polar o-ZrO2 with 6.25% of the cations replaced by Ga and 1.56% of the O sites left vacant as compensation (ε_xx = ε_yy = +3% referred to the polar phase's (001) plane, this phase's own lowest-energy orientation, one SQS realization, Zr30Ga2O63) was studied in HSE06 on r²SCAN+rVV10 geometries (remark: not checked against measurements; the polar phase is strongly distorted), where its highest occupied energy level vs. that of the ferroelectric Pca2_1 film, aligned on the anions equals -0.03 eV and its E_CBM − E_CBM(polar Pca21 film), aligned at the anions equals 0.04 eV. polar o-HfO2 with 3.12% of the cations replaced by Be and 1.56% of the O sites left vacant as compensation (ε_xx = ε_yy = 0% referred to the polar phase's (111) plane, this phase's own lowest-energy orientation, one SQS realization, Hf31BeO63) was studied in HSE06 on r²SCAN+rVV10 geometries (remark: not checked against measurements), where its highest occupied energy level vs. that of the ferroelectric Pca2_1 film, aligned on the anions equals 0.00 eV and its E_CBM − E_CBM(polar Pca21 film), aligned at the anions equals 0.00 eV. antipolar orthorhombic Pbca ZrO2 with 3.12% uncompensated O vacancies on the O sites (sharing the in-plane lattice of the polar phase's (001) film at 0% biaxial strain, in the orientation where its own energy is lowest, Zr32O62 computational cell) was studied in HSE06 on r²SCAN+rVV10 geometries (remark: not checked against measurements), where its highest occupied energy level vs. that of the ferroelectric Pca2_1 film, aligned on the anions equals 0.14 eV and its E_CBM − E_CBM(polar Pca21 film), aligned at the anions equals -0.16 eV.